Within PBEsol ΔSCF on r2SCAN+rVV10 geometries, a C atom (bonded to O and W, and to 3 Ru of the surface; one of 3 alike) of intact adsorbed W(CO)6 on 0.25 ML O(hcp)/Ru(0001)-(2×2) (adsorbate coverage of 0.99 per nm²) (remark: its lab check passed, but had no case like this; at best metastable, as a reacted form is lower) is found to have a C 1s binding energy (referenced to the Fermi level, calibrated to one measured line) of 285.56 eV.
A vacancy–H defect pair (V_Ga–H_i) in wurtzite GaN (charge -2, atom: Ga with 4 N at 1.86 to 2.00 Å, 3.1 Å from the defect) was studied in r2SCAN, where its Ga Bader charge q (ground state) equals 1.61 e and its Bader charge difference Δq of Ga (defective minus pristine crystal) equals 0.00 e.
the reaction SiH2Cl2* → SiHCl2* + H* on Si-terminated CoSi2(111) precovered with 5.4 SiCl per nm² (slab area 1.12 × 10⁻¹⁴ cm² per cell) was studied in RPBE//rev-vdW-DF2, where its reverse barrier referenced to the products adsorbed separately equals 0.97 eV and its ETS − E(gas-phase reactant) equals 1.34 eV.
Within ωB97M-V/SMD//B3LYP-D4 with no outer waters and a literature proton hydration energy, the aqueous equilibrium [Cu(C3H4N2)(H2O)5]²⁺ ⇌ [Cu(C3H4N2)(OH)(H2O)3]⁺ + H2O + H⁺ (ligand, in any protonation state: pyrazole) (remark: this method missed its lab check; the method's mean absolute error on like measurements is 4.1 log units) is found to have a negative base-10 logarithm of the acid dissociation constant at 25 °C of 4.1 and a standard reaction Gibbs energy at 25 °C of 23.2 kJ mol⁻¹.
Within r2SCAN + T-matrix and Boltzmann transport, Hf-site Sc (Sc_Hf) in m-HfO2 (-1 charge state, 1 × 10²⁰ defects per cm³, at 300 K within the relaxation time approximation, excluding scattering by free carriers) (remark: this method missed its lab check on dopants that give free carriers; the defect's scattering is probably a little low; the host's anharmonic force constants fit less well than usual) is found to have a phonon frequency at 50% cumulative lattice thermal conductivity of 2.2 THz and a phonon mean free path ℓ at which the normalised accumulated κ is 50% of 42 nm.
Within r2SCAN, an O atom (bonded to 1 In, 1 Ga and 1 Zn; 2.95 Å from the defect) at interstitial H (charge -1; as H on metal; nearest metals Zn at 1.5 Å, Ga at 2.5 Å, Ga at 2.7 Å, In at 2.9 Å and Ga at 3.0 Å) in amorphous InGaZnO4 (cooled at 3 K/ps) (remark: such values missed their lab check; a learned potential made the glass; usually not the lowest form at this charge; includes a lasting rearrangement of the glass) is found to have an electric quadrupole coupling constant C_Q of the O-17 nucleus of 5.34 MHz and an electric-field-gradient (EFG) asymmetry η of 0.55.
Al-site Sb (Sb_Al) in B3 AlP (neutral defects at 1e20 cm⁻³) was studied in HSE06 (partly with r2SCAN force constants) + T-matrix and Boltzmann transport (remark: the same calculation in r2SCAN missed its lab check; from a small supercell, whose images affect the defect strongly; rough, as an atom is too loosely held to be harmonic; the force constants are rough), where its lattice thermal conductivity at 300 K with a boundary scattering length of 20 nm equals 9.79 W/(m·K), its lattice thermal conductivity at 300 K with a boundary scattering length of 100 nm equals 16.7 W/(m·K) and its lattice thermal conductivity at 300 K with a boundary scattering length of 1000 nm equals 21.6 W/(m·K).
Ta3Ga2 in P4/mbm (r2SCAN structure) was studied in PBEsol, where its resistivity–mean free path product for transport along a, constant-λ approximation equals 26.5 ×10⁻¹⁶ Ω m², its (ρ₀λ)_c, constant mean free path equals 11.7 ×10⁻¹⁶ Ω m² and its resistivity-mean free path product ρλ in the constant-λ approximation (from the orientationally averaged conductivity) equals 18.7 ×10⁻¹⁶ Ω m².
An O interstitial (O_i) in bixbyite In2O3 in Ia-3, cubic (spin magnetic moments of 1 and 0 μB in charge states +1 and 0, respectively) was studied in HISS (remark: the host also self-traps holes; such barriers missed their lab check, and real ones can be far lower), where its Eb,p (classical, CC diagram, q = 0 before capture) equals 0.00 eV and its activation barrier for capture of a hole at charge 0, Marcus model equals 0.00 eV.
the gas-phase reaction Hf(NEtMe)4 + NH3 → Hf(NH2)(NEtMe)3 + HNEtMe was studied in ωB97M-V//PBE0-D3(BJ) (remark: not checked against measurements; the barrier from the reactants' complex may be much higher), where its Δ‡H (one step, 298 K, from separated reactants) equals 8.2 kJ mol⁻¹, its Δ‡G (one step, 298 K, 1 bar, from separated reactants) equals 58 kJ mol⁻¹, its Δ‡G (one step, 500 K, 1 bar, from separated reactants) equals 91 kJ mol⁻¹ and its Δ‡G (one step, 700 K, 1 bar, from separated reactants) equals 122 kJ mol⁻¹.
Within r2SCAN+rVV10, bis(ethylcyclopentadienyl)ruthenium adsorbed on a full inhibitor layer of bis(dimethylamino)dimethylsilane (bound by SiMe2(NMe2)2 + 2 H* → SiC4H13N* + C2H7N; 2.0 per nm²) on amorphous WO3, OH coverage 4.1 nm⁻² (native WOx model) (1.46 nm² of surface per supercell) (remark: not checked against measurements; one patch of a glass that a learned potential made) is found to have an adsorption energy for molecular (undissociated) adsorption, negative if favorable of -0.82 eV.
Within HSE06-D3(BJ) on r2SCAN+rVV10 geometries, an antiparallel bilayer of SnSe2 sliding from AbC AcB to AbC BaC stacking (at -2% biaxial strain, sites lettered from the bottom, anions in capitals) (remark: not checked against measurements) is found to have a change in the electrostatic potential discontinuity, top-side minus bottom-side vacuum of -18.2 mV and a switchable 2D sheet polarization (half the size of the change in dipole per area normal to the plane) of 0.080 pC/m.
Within ωB97M-V/SMD//B3LYP-D4, tin–oxygen bond rupture by H2O2 in water, with the oxygen–oxygen bond preserved, for the Sn(OH)3–OSi(OH)3 cluster representing tin silicate (3 additional explicit H₂O, etchant at 1 mol L⁻¹, path starting with binding of the new group at the metal center) (remark: this method missed its lab check; includes the metal's uptake of water; the metal may hold too few waters; forms with a further bridge, which can be much lower, were left out) is found to have an electronic energy of the pre-reaction complex with respect to the separated reactants of -116.1 kJ mol⁻¹, a TS1 electronic energy relative to the free reactants (Sn-O bond forms) of -86.8 kJ mol⁻¹, an electronic energy of INT1 (scissile bond intact, new group other than water bound to the metal) relative to the isolated reactants of -102.2 kJ mol⁻¹, an Eel(TS2, 2 H transfers) − Eel(separated reactants) of -72.0 kJ mol⁻¹, an electronic energy of the second reaction intermediate referenced to the free reactants (before bond cleavage, metal bearing a new non-water ligand) of -87.6 kJ mol⁻¹ and a TS3 electronic energy (Sn-O bond breaks, vs. free reactants) of -66.8 kJ mol⁻¹.
Within r2SCAN on PBEsol geometries, randomly placed Ni atoms on Al sites in NiAl in Pm-3m, cubic (Al-site fraction 24%, overall site fraction 11.8/100) (remark: a cell changed shape, which a film might not allow) is found to have an electronic density of states at the Fermi energy, N(EF) of 0.60 states/(eV atom).
gaseous AlMeBr (name: bromo(methyl)aluminium) was studied in ωB97M-V//ωB97X-D3(BJ), where its ΔE_relax (cation, neutral geometry → cation geometry) equals -0.93 eV and its E(anion, optimized) − E(anion, neutral geometry) equals -0.41 eV.
The reaction C (adatom) + Si (top layer) → C (top layer) + Si (adatom) (an adatom's exchange into the top layer) on clean Si(001)-(2×1) under −3.0% biaxial strain (slab model with a 2.22 nm² lateral cell) was studied in rev-vdW-DF2//r2SCAN+rVV10 (remark: not checked against measurements), where its reaction energy equals -0.56 eV.
Within r2SCAN, a Zn atom (bonded to 4 O; 3.46 Å from the defect) at an O vacancy (charge 0; the missing O was bonded to 1 In, 1 Ga and 2 Zn; nearest metals Ga at 1.7 Å, Zn at 1.7 Å, In at 1.8 Å, Zn at 2.3 Å and In at 3.4 Å) in amorphous oxide with a metal composition of In:Ga:Zn = 1:1:2 (remark: such values missed their lab check; a learned potential made the glass) is found to have a ⁶⁷Zn quadrupole coupling constant (C_Q) of 29.6 MHz and an electric-field-gradient (EFG) asymmetry η of 0.29.
Within r2SCAN, a Si dangling bond (backed by three Si, a model of the Pb1 centre) near the interface of Si(001)/Si4O5N2 interface (1.0 Å into the Si from interface 2, total charge 0, reaction: Si• + NH3 → Si-NH2 + H) (remark: one path at one site in one model; the bonds that change differ from those named; the released atom ends up bonded, not free; more than one step, with one saddle converged; only H's modes are counted; not checked against measurements) is found to have a ZPE(TS) − ZPE(initial state), H isotope of -0.198 eV, a forward-barrier shift from zero-point motion with deuterium of -0.140 eV, a ΔZPE‡_rev (H) of -0.089 eV, a ZPE(transition state) − ZPE(final state) for deuterium of -0.063 eV, a ΔE_ZPE (reaction, H) of -0.109 eV and a ΔE_ZPE (reaction, D) of -0.077 eV.
solid Ga2(C4H10N2O2)(Me)4 (C4H10N2O2 has SMILES CN([O-])CCN(C)[O-]) (molecular crystal, space group Pbcn, 4 formula units per primitive cell) was studied in rev-vdW-DF2, where its shortest intermolecular gallium–carbon contact distance equals 4.24 angstrom.
gaseous Zr(OtBu)2⁺ (doublet, cation of: bis(tert-butoxo)zirconium) was studied in ωB97X-D3(BJ), where its q_Hirshfeld(Zr) equals 0.99 e, its Hirshfeld charge on each tert-butoxo ligand equals 0.00 e, its Hirshfeld spin population ρ_spin(Zr) equals 0.97 and its Hirshfeld spin population on each tert-butoxo ligand equals 0.01.
Within a collision-limit estimate on CCSD(T)//PBE0-D3(BJ), the gas-phase reaction TiMe2 → TiMe + Me (remark: not checked against measurements; a large T1 diagnostic) is found to have an upper limit of log10 k∞ (k∞ in s⁻¹) at 200 °C of -13.3, an upper limit of log10 k∞ (k∞ in s⁻¹) at 300 °C of -8.1 and an upper limit of log10 k∞ (k∞ in s⁻¹) at 400 °C of -4.5.
Within RPBE//r2SCAN+rVV10, hydroxylated anatase TiO2 (001) slab, 4.7 terminal OH per nm², 4.7 OH per nm² replaced by F (periodic surface cell, 1.28 nm² in area) is found to have a ΔV_vac relative to the unmodified surface, referenced to the bulk-like potential in the slab interior of 0.91 eV.
Within r2SCAN+rVV10, cluster of 4 Mo atoms on Ti(0001) (unreacted adsorbed state) (remark: this method missed its lab check; rests on an intact structure that is metastable against reacting with the surface; the slab's magnetism may be an artefact) is found to have an energy of the heaped or upright form less the flat-lying form of 1.48 eV.
Within r2SCAN+rVV10, the ligand transfer F* + Al(CH3)3 → CH3* + AlF(CH3)2, which hands CH3 to a top La atom (originally bonded to 9 F) on (0001) surface of LaF3 (periodic surface cell, 1.33 nm² in area) is found to have a ΔE_ZPE for the barrier measured from the adsorbed state of -0.01 eV, a ΔZPE‡ (separated reactants → TS) of 0.05 eV and a zero-point vibrational energy correction to the adsorption energy before reaction of 0.07 eV.
MoO2Cl2 adsorbed on hydroxylated bixbyite Y2O3(111), with 3.1 bridging OH per nm² (coverage 0.52 per nm², intact) was studied in RPBE-D3//r2SCAN+rVV10 (remark: not checked against measurements; at best metastable, as a reacted form is lower in r2SCAN+rVV10), where its Ead (negative values indicate attraction to the surface) equals -2.34 eV.
an isolated neutral Ne–Ni atom pair (most stable electronic state found) was studied in scalar-relativistic r2SCAN, where its highest occupied one-electron energy level at an internuclear separation of 1 Å equals -4.83 eV, its highest occupied one-electron energy level at an internuclear separation of 1.1 Å equals -4.58 eV, its highest occupied one-electron energy level at an internuclear separation of 1.2 Å equals -4.37 eV, its highest occupied one-electron energy level at an internuclear separation of 1.3 Å equals -3.99 eV, its highest occupied one-electron energy level at an internuclear separation of 1.4 Å equals -3.62 eV and its highest occupied one-electron energy level at an internuclear separation of 1.5 Å equals -3.43 eV.
Si at the Σ3 (111)[1-10] symmetric tilt grain boundary (coherent twin) in fcc Cu (substituting for Cu, 1.51 solute atoms per nm²) was studied in PBEsol + Landauer transport (remark: the same calculation in r2SCAN missed its lab check on pure metals' clean boundaries; the solute hardly binds there; the solute's site lies off the boundary plane; may not be converged), where its additional specific resistance due to the solute equals 0.0497 fΩ m², its RA product equals 0.0764 fΩ m², its average probability of electron reflection equals 7.85 % and its Landauer G/A equals 1.027 ×10¹⁵ S/m².
Within PBEsol, the (211) twin boundary in rutile SnO2 (remark: not checked against measurements) is found to have a grain-boundary energy, γGB of 0.852 J/m^2.
Within PBE0-D3(BJ), the gas-phase reaction MoF2Cl3 → MoF2Cl2 + Cl is found to have an enthalpy of bond dissociation at 298 K of 225.7 kJ mol⁻¹ and a ΔS_rxn at 298 K and 1 bar of 149 J/(mol K).
Within HSE06, O-site N (N_O) in wurtzite ZnO (charge 0, spin 1/2, about Cs symmetry, nucleus: Zn with 1 N at 1.96 Å and 3 O at 1.97 to 1.99 Å, 1.96 Å from the atom with the most spin) (remark: its structure isn't quite that of the measured centre; the isotropic part lacks core polarization) is found to have a ⁶⁷Zn isotropic hyperfine interaction A_iso of -14.7 MHz and a b(⁶⁷Zn) (hyperfine convention A∥ = a + 2b) of 4.15 MHz.
Within r2SCAN, an O vacancy holding one H in amorphous Ga-Zn oxide (Ga:Zn = 1:5) (q = 0, H–Zn = 1.68 and 1.70 Å, nearest O at 2.52 Å from H) (remark: a learned potential made the glass) is found to have a Bader charge on H of -0.46 e.
The initial uptake of tetraisopropoxohafnium after the inhibitor (dimethylamino)trimethylsilane (100 Pa; a layer with a one-molecule gap in each cell wherever it stays) on bare Cu(111) versus amorphous SiO2 with 4.1 OH per nm² (precursor at 10 Pa) was studied in transition-state theory on optB88-vdW//r2SCAN+rVV10 (no better than guessing on published processes) (remark: r2SCAN+rVV10 missed its lab check on sticking probabilities; first steps on ideal surfaces, not a film's selectivity; one patch of a glass that a learned potential made; the limits are for a further step that takes 1 s or no time; the slab has a lower form; this approach missed its lab check on selectivity; uptake on Cu(111) may be too high; uptake on SiO2 is rough), where its lower bound on the orders of magnitude by which uptake is faster on Cu(111) than on SiO2 at 250 °C equals -1.0 and its log10(uptake rate on Cu(111) / uptake rate on SiO2) at 250 °C, upper limit equals 0.0.